transition-state theory on rev-vdW-DF2//r2SCAN+rVV10 predicts that the reaction Mo(CO)6 → Mo(CO)5* + CO at a full inhibitor layer of iodoethane (bound by EtI + H* → C2H5* + HI; 4.5 per nm²), less one molecule per cell, on amorphous Al2O3 with 7.2×10¹⁴ OH/cm² (at a gas pressure of 10 Pa, in a 1.11 nm² simulation cell) (remark: not checked against measurements; an unconfirmed saddle; one patch of a glass that a learned potential made; the separated products may be too high; the slab has a lower form; with estimated vibrations) has a log10 of the net rate per site in s⁻¹, ignoring competing reactions (150 °C) of -12.4, a log10 of the net rate per site in s⁻¹, ignoring competing reactions (250 °C) of -10.1 and a log10 of the net rate per site in s⁻¹, ignoring competing reactions (350 °C) of -8.6. rev-vdW-DF2 predicts that the surface dissociation step CH2CHCH* + * → CHCHCH* + H* on Al/Ni-terminated NiAl(110) (remark: not checked against measurements) has a reaction energy (each species adsorbed separately) of 0.04 eV. r2SCAN+rVV10 gives an unsupported 5-cation-layer (111) slab cleaved from ferroelectric o-HfO2 (Pca21) (polar c axis, 1 O adsorbed as peroxide per 45 Å² cell on each surface) (remark: not checked against measurements) a change from the bulk in the spacing between cation layers 1 and 2 (counted from the polarization's positive face) of 1.4 %, a change from the bulk in the spacing between cation layers 2 and 3 (counted from the polarization's positive face) of 0.7 %, a change from the bulk in the spacing between cation layers 3 and 4 (counted from the polarization's positive face) of 0.7 % and a change from the bulk in the spacing between cation layers 4 and 5 (counted from the polarization's positive face) of -0.1 %. r²SCAN gives a Zn atom (bonded to 4 O; 2.60 Å from the defect) at interstitial H (charge -1; as a hydroxyl; nearest metals Zn at 2.5 Å, Zn at 2.5 Å, Zn at 2.6 Å, Zn at 2.8 Å and Zn at 3.0 Å) in amorphous In-Ga-Zn oxide (In:Ga:Zn = 1:3:6) (remark: such values missed their lab check; a learned potential made the glass; it may ionize in a larger cell; metals trap two of the electrons, and in HSE06 such forms are almost never as stable as charge +1) a quadrupole coupling C_Q of ⁶⁷Zn of 31.7 MHz and a field-gradient asymmetry η of 0.37. optB88-vdW//rev-vdW-DF2 predicts that O3 adsorbed on Ir(111) precovered with 5.8 O per nm² (1.03 nm² cell) (remark: the same calculation in rev-vdW-DF2 missed its lab check on clean surfaces; an adsorbed state may be short-lived; it may split as it lands) has an adsorption energy (negative if bound) of -2.53 eV and a change in adsorption energy from the clean surface (positive if weaker) of 0.20 eV. PBEsol + Boltzmann transport with a constant mean free path predicts that AuNa2 (I4/mcm) (r2SCAN-relaxed structure) (remark: the same calculation in r2SCAN missed its lab check; so anisotropic that a polycrystal's value can lie far from the mean) has an apparent carrier density from the size of the mean Hall coefficient at 295 K of 4.37 ×10²² cm⁻³ and a Hall mobility at 295 K per nm of mean free path of 0.921 cm²/(V s). r2SCAN+rVV10 gives P42/nmc-phase Hf0.5Zr0.5O2 whose cation sites are 3.12% Ta and whose anion sites are 1.56% N (σ = 0, single SQS configuration, Zr16Hf15TaO63N) (remark: not checked against measurements) a shortest edge of the pseudocubic cell of 5.063 Å, a middle edge of the pseudocubic cell of 5.065 Å and a longest edge of the pseudocubic cell of 5.192 Å. harmonic transition-state theory on optB88-vdW//rev-vdW-DF2 predicts that the reaction BH2N(CH3)2* → N(CH3)2* + BH2* on Mo(321) (remark: the same calculation in rev-vdW-DF2 missed its lab check on barriers) has a log10 of the forward rate constant in s⁻¹ (200 °C) of 4.7, a log10 of the forward rate constant in s⁻¹ (300 °C) of 6.3, a log10 of the forward rate constant in s⁻¹ (400 °C) of 7.4, a log10 of the backward rate constant in s⁻¹ (300 °C, per site at unit coverages) of -0.1 and a log10 of the reaction probability per collision from the gas (300 °C) of 0.0. r²SCAN predicts that a defect pair of a substitutional Ga impurity at the Zr site and the O vacancy (Ga_Zr–V_O) in monoclinic zirconium oxide (defect charge +1, O site with CN = 3, host d(O–Zr) = 2.05–2.16 Å) (remark: such values missed their lab check, which had only other elements) has an initial-state Zr 3d binding-energy shift from the perfect crystal (one atom 2.7 Å from the defect's centre) of 0.37 eV, an initial-state Zr 3d binding-energy shift from the perfect crystal (one atom 2.8 Å from the defect's centre) of 0.29 eV, an initial-state Zr 3d binding-energy shift from the perfect crystal (one atom 3.7 Å from the defect's centre) of 0.38 eV, an initial-state Zr 3d binding-energy shift from the perfect crystal (one atom 4.0 Å from the defect's centre, the lower in value of 2 sorts there) of 0.03 eV and an initial-state Zr 3d binding-energy shift from the perfect crystal (one atom 4.0 Å from the defect's centre, the higher in value of 2 sorts there) of 0.38 eV. r2SCAN+rVV10 predicts that Si0.5Ge0.5(100)-(2×1), with one Cl on each dimer atom, after adsorbing 6.5 O per nm² (1.23 nm² cell) (remark: a rebuilt layer, which a real surface needn't reach; from a provisional projection; one random arrangement of the alloy) has a mean ICOHP of the intact back bonds to Ge, Si before the modification (surface Ge bonded to 1 O of the added atoms) of -5.26 eV and a mean ICOHP of the intact back bonds to Ge, Si after the modification (surface Ge bonded to 1 O of the added atoms) of -5.41 eV. PBEsol ΔSCF on r2SCAN+rVV10 geometries gives a C atom (in C2F3O2; bonded to 2 O and C) of reacted CF3COOH (split into C2F3O2 (on Ti) and H (on N)) on clean TiN(100) surface (adsorbed at a surface density of 0.86 × 10¹⁴ per cm²) (remark: its lab check passed, but had no case like this; other products may be lower) a core-level C 1s binding energy (from the Fermi level, calibrated to one measured line) of 287.58 eV. ωB97X-D3(BJ) gives the transition state of the gas-phase ligand exchange SiH3N(CH3)2 + AlCl3 → SiH2ClN(CH3)2 + AlHCl2 (singlet path) a Al-H distance (forming bond) of 1.64 Å and a Al-H Mayer bond order (forming bond) of 0.52. harmonic transition-state theory on optB88-vdW//rev-vdW-DF2 gives the elementary step Ta(NH2)I4* → Ta(HI)(NH)I3* on the N termination of ε-TaN(10-11) (remark: the same calculation in rev-vdW-DF2 missed its lab check on barriers; the barrier may be far too high, as the path may not begin at the reactant's lowest pose; only an estimate, as no saddle converged; a reactant or product has no intact minimum) a log10 of the forward rate constant in s⁻¹ (200 °C) of -18.2, a log10 of the forward rate constant in s⁻¹ (300 °C) of -12.5 and a log10 of the forward rate constant in s⁻¹ (400 °C) of -8.5. r2SCAN on HSE06 geometries gives interstitial O (O_i) in C-type yttrium(III) oxide (charge -1, spin 1/2, about C1 symmetry, nucleus: Y with 6 O at 2.24 to 2.30 Å, 4.21 Å from the atom with the most spin) (remark: this charge is never the stable one; the isotropic part lacks core polarization) an isotropic ⁸⁹Y hyperfine coupling a of -3.52 MHz and an axial ⁸⁹Y hyperfine coupling b (A∥ = a + 2b) of -1.51 MHz. HSE06-D3(BJ)//r2SCAN+rVV10 gives the reaction [C4H9O3P]H* + HfCl4 → [C4H9O3P]HfCl3* + HCl at a full inhibitor layer of butylphosphonic acid (bound by BuPO3H2 + H* → PC4H10O3* + H2; 5.1 per nm²), less one molecule per cell, on Si(100) (2×1) reconstructed surface with every dimer atom capped by one H (1.18 nm² of surface per supercell) (remark: not checked against measurements; from a constrained structure, not a true saddle; the products lie above the transition state) a transition-state energy (relative to the separated reactants) of 0.09 eV. CCSD(T)//ωB97X-D3(BJ) gives the gas-phase dissociative ionization e⁻ + TeCl3 → TeCl2 + Cl⁺ + 2 e⁻ (remark: not checked against measurements) a thermochemical threshold energy at 0 K of 14.40 eV. HSE06 on r2SCAN+rVV10 geometries predicts that a 5-layer stack of WSe2 in AbA CaC AcA CbC BcB stacking (sites lettered from the bottom, anions in capitals) (remark: not checked against measurements) has a mean electrostatic potential at layer 2's atoms minus layer 1's (from the bottom) of 51.1 mV, a mean electrostatic potential at layer 3's atoms minus layer 2's (from the bottom) of 0.2 mV, a mean electrostatic potential at layer 4's atoms minus layer 3's (from the bottom) of -44.8 mV and a mean electrostatic potential at layer 5's atoms minus layer 4's (from the bottom) of -8.2 mV. LAK on r2SCAN geometries gives an O atom (neighbours Ga at 1.77 Å (which has 3 O), Ga at 1.79 Å (4 O); 3.15 Å from the defect) at an O vacancy (charge +1; the missing O was bonded to 1 In and 2 Ga; nearest metals Ga at 1.5 Å, Ga at 2.0 Å, In at 2.5 Å, Ga at 3.3 Å and Ga at 3.6 Å) in amorphous In-Ga oxide (In:Ga = 1:5) (remark: not checked against measurements; a learned potential made the glass; this form is never the stable one in HSE06) an isotropic ¹⁷O hyperfine coupling of -25.2 MHz, a principal ¹⁷O hyperfine value (smallest in size) of -13.4 MHz, a principal ¹⁷O hyperfine value (middle in size) of -14.6 MHz and a principal ¹⁷O hyperfine value (largest in size) of -47.4 MHz. ωB97X-D3(BJ) predicts that the post-reaction complex for the gas-phase silyl transfer RhCl3 + SiH4 → Rh(SiH3)Cl2 + HCl (S = 0) has a H-Cl distance (bond that the reaction forms) of 1.30 Å and a H-Cl Mayer bond order (bond that the reaction forms) of 0.89. scalar-relativistic r2SCAN gives the Ni–Cd pair (neutral atoms, isolated) (lowest electronic state found, relative to the separated-atom limit) (remark: not checked against measurements) an interaction energy (0.3 Å apart) of 8462.6 eV, an interaction energy (0.35 Å apart) of 5692.3 eV, an interaction energy (0.4 Å apart) of 3956.7 eV, an interaction energy (0.45 Å apart) of 2851.3 eV, an interaction energy (0.5 Å apart) of 2067.2 eV and an interaction energy (0.6 Å apart) of 1082.2 eV. PBEsol on HSE06 geometries predicts that a defect pair of a substitutional Si impurity at the Zn site and the Zn vacancy (Si_Zn–V_Zn) in zinc(II) oxide (charge +1, spin 1/2, about C1 symmetry, nucleus: Zn with 4 O at 1.97 to 1.98 Å, 3.56 Å from the atom with the most spin) (remark: the isotropic part lacks core polarization) has an isotropic ⁶⁷Zn hyperfine coupling a of -3.53 MHz and an axial ⁶⁷Zn hyperfine coupling b (A∥ = a + 2b) of -0.56 MHz. ωB97M-V/SMD//B3LYP-D4 predicts that the aqueous cleavage of the Si-Si bond of SiH(SiH3)2-SiH3 (a cluster model of silicon) by water (helped by F⁻) (3 further explicit waters, etchant at 1 mol/L, associative path) (remark: this method missed its lab check) has an electronic energy of the reactant complex relative to the separated reactants of -23.7 kJ/mol, an electronic energy of the first transition state relative to the separated reactants (Si-O forms and 2 H transfers) of 52.6 kJ/mol, an electronic energy of the first intermediate relative to the separated reactants (adduct) of 42.3 kJ/mol, an electronic energy of the second transition state relative to the separated reactants (Si-Si breaks) of 68.2 kJ/mol, an electronic energy of the second intermediate relative to the separated reactants (with the bond broken and a new group on the center) of 62.9 kJ/mol and an electronic energy of the third transition state relative to the separated reactants (3 H transfers) of 67.1 kJ/mol. r2SCAN-D4//ωB97X-D3(BJ) predicts that the gas-phase dissociative ionization e⁻ + SiH2(SMe) → SiH(SMe)⁺ + H + 2 e⁻ (remark: not checked against measurements) has a thermochemical threshold energy at 0 K of 10.68 eV. r2SCAN-D4//ωB97X-D3(BJ) gives the gas-phase ion-pair formation e⁻ + SiCl(NHMe) → SiCl⁻ + NHMe⁺ (rearranged) + e⁻ (remark: not checked against measurements) a thermochemical threshold energy at 0 K of 8.90 eV. r2SCAN+rVV10 gives a bilayer of WSSe (S-W-Se from the bottom) on MoSSe (S-Mo-Se from the bottom) with its upper layer shifted 5/12 of the cell's long diagonal from AbA AcA stacking (sites lettered from the bottom, anions in capitals, strained to a common lattice, AbA BaB is at 1/3) (remark: not checked against measurements) an energy relative to AbA BaB stacking of 9.69 meV per unit cell, an interlayer spacing between the facing atomic planes of 3.261 Å and an electrostatic potential step (vacuum above minus below) of 1416.4 mV. r2SCAN ΔSCF on r2SCAN+rVV10 geometries predicts that a C atom (in C4H4S; bonded to H and C, and to 3 Co of the surface) of reacted thiophene (rearranged) on bare (0001)-oriented cobalt surface (adsorbed at a surface density of 1.19 × 10¹⁴ per cm²) (remark: its lab check passed, but had no case like this; other products may be lower) has a core-level C 1s binding energy (from the Fermi level, calibrated to one measured line) of 283.58 eV. LAK with a full core hole on r2SCAN geometries gives an O atom (neighbours In at 2.07 Å (which has 5 O), Zn at 2.12 Å (4 O), In at 2.21 Å (6 O), In at 2.55 Å (5 O); 2.93 Å from the defect) at an O vacancy (charge +2; the missing O was bonded to 3 In; nearest metals In at 1.9 Å, In at 2.1 Å, In at 2.6 Å, Zn at 2.9 Å and Zn at 3.3 Å) in amorphous indium-zinc oxide (1:1 In:Zn) (1 eV line broadening, absolute energy scale set by the measured peak of ZnO) (remark: such values missed their lab check; a learned potential made the glass) an onset of the O K-edge absorption (where the cross-section reaches 0.25 Mb) of 530.94 eV, a centroid of the O K-edge absorption (over 528 to 548 eV) of 537.83 eV, a peak energy of the O K-edge absorption (1st of 2 peaks) of 533.9 eV and a peak energy of the O K-edge absorption (2nd of 2 peaks) of 536.6 eV. r²SCAN predicts that a Ga atom (with a share of the trapped electrons; neighbours O at 1.87, 1.88 and 1.89 Å; nearest metal In at 2.70 Å; 1.62 Å from the defect) at an O vacancy (charge 0; the missing O was bonded to 2 In and 1 Ga; nearest metals Ga at 1.6 Å, In at 1.8 Å, In at 2.4 Å, Ga at 3.4 Å and In at 3.6 Å) in low-density a-InGaZnO4 model with ρ = 4.75 g·cm⁻³ (remark: such values missed their lab check; a learned potential made the glass) has a quadrupole coupling C_Q of ⁷¹Ga of 10.0 MHz and a field-gradient asymmetry η of 0.47. GGA-PBEsol predicts that perovskite-structured SrTiO3 with 1 vacancy on the Sr sublattice and 1 on the O sublattice per 4 f.u. (stress-free P1 structure, lowest-energy arrangement identified) (remark: not checked against measurements) has a lowest zone-center optical phonon (18-atom cell, no LO-TO splitting) of 72 cm-1 and a highest zone-center optical phonon (18-atom cell, no LO-TO splitting) of 864 cm-1. RPBE ΔSCF on r2SCAN+rVV10 geometries predicts that a Cl atom (bonded to Si, and to Ni of the surface) of intact adsorbed Si2Cl6 on clean NiSi(010) slab (Miller indices referred to the Pnma cell with b shortest) (adsorbed at a surface density of 0.89 × 10¹⁴ per cm²) (remark: its lab check passed, but had no case like this; the thin slab distorts; the surface is metastable, as it has a lower form; at best metastable, as a reacted form is lower) has a core-level Cl 2p3/2 binding energy (from the Fermi level, calibrated to one measured line) of 200.38 eV. ωB97M-V/SMD//B3LYP-D4 with no outer waters and a literature proton hydration energy predicts that the aqueous equilibrium [MoCl3(OH)(H2O)2] + Cl⁻ + H⁺ ⇌ [MoCl4(H2O)2] + H2O (remark: not checked against measurements, and ωB97M-V/SMD's mean absolute error on binding constants is 8.1 log units) has a log10 of the equilibrium constant at 25 °C of -0.9 and a standard Gibbs energy of reaction at 25 °C of 5.1 kJ/mol. LAK + Boltzmann transport with a constant mean free path gives half-Heusler BiNiMg (r2SCAN-relaxed structure) (remark: not checked against measurements) a transverse orbital magnetoresistance Δρ/ρ (averaged over three axes, with field times mean free path at 100 T nm) of 0.80 %, a transverse orbital magnetoresistance Δρ/ρ (averaged over three axes, with field times mean free path at 1000 T nm) of 20 %, a longitudinal orbital magnetoresistance Δρ/ρ (averaged over three axes, with field times mean free path at 100 T nm) of 1.1 % and a longitudinal orbital magnetoresistance Δρ/ρ (averaged over three axes, with field times mean free path at 1000 T nm) of 19 %.